| compound | symmetry | system | functional | remark | result | lab value |
|---|---|---|---|---|---|---|
| cubic W₇Mo | Im-3m | - | DFT-r2SCAN | - | B0 313 GPa | - |
| orthorhombic NaLi₆Au₅(100) slab | Immm | - | DFT-r2SCAN | - | specific surface energy 0.61 J m-2 | - |
| orthorhombic Nb₃GaSi | Pmc2₁ | - | DFT-r2SCAN | - | magnetic moment 0.00 μB/atom | - |
| CeCo2Si2 | I4/mmm | - | DFT-r2SCAN | - | B0 129 GPa | - |
| CrB-type ThIr | - | - | DFT-r2SCAN | - | G 21 GPa; elastic modulus 61 GPa | - |
| orthorhombic Sr₃NiZn₂ | Pnma | - | DFT-r2SCAN | - | formation energy from the elements -0.14 eV/atom | - |
| NdHfSbO6 | P312 | (11-22) surface | band alignment (HSE06, as a correction to r2SCAN) | about 1.9 eV more on a face of like energy; 4f levels left out | ΔEc vs cubic SiC (HSE06) 1.85 eV | - |
| monoclinic ZnAu₂SnTe₃S | Cc | - | r2SCAN+rVV10 | - | formation energy from the elements -0.19 eV/atom | - |
| TlInS2-III | P63/mmc | neutral S vacancy | r2SCAN+rVV10 | - | change in total cell magnetization due to one vacancy 0.00 Bohr magnetons | - |
| MnPd3O6 | Cmmm | - | r2SCAN+U | - | maximum magnetic moment on an individual atom 4.20 Bohr magnetons; saturation magnetic polarisation Js 0.00 T; lowest energy among non-FM spin configurations, referenced to FM -30 meV per magnetic atom | - |
| trigonal CaSiTeO₆ | P312 | - | r2SCANh | - | calculated smallest valence-to-conduction band separation at the same k-point 5.70 eV; volumetric mass density 4.59 g/cm3; formation energy with respect to competing phases 8 meV per atom | - |
| tetragonal Lu₂Mn₃Si₅ | P4/mnc | - | DFT-r2SCAN | the magnetic order is undecided | magnetic moment 0.17 μB/atom | - |
| La5Ru19As12 | P-62m | - | DFT-r2SCAN | - | G 75 GPa; elastic modulus 199 GPa | - |
| trigonal Cu₃PO₄ (copper(I) phosphate) | P-3m1 | - | r2SCANh | - | magnetic moment 0.00 μB/atom | - |
| CsCl-type TiFe | - | - | DFT-r2SCAN | - | ΔE for the lowest-energy site swap of two unlike atoms 2.27 eV | - |
| tetragonal thallium indium ditelluride | I4/mcm | - | DFT-HSE06 | - | calculated smallest valence-to-conduction band separation at the same k-point 1.09 eV; calculated energy gap including spin-orbit interaction 0.86 eV | band gap 0.86 eV (indirect) |